tetragonal Mn₆ZnPbC₂ [P4/mmm] (at the lattice parameters of Mn₆ZnGaC₂) was studied in WC, where its net magnetization equals 0.80 μB per atom.

fcc Fe was studied in GGA-PBEsol (remark: not the ground state), where its net magnetization equals 0.87 μB per atom. Experiment gives Fe (fcc, Fm-3m) a saturation moment per atom of 2.5 μB (film, metastable fcc, epitaxial, high-spin, lattice constant 3.65 A).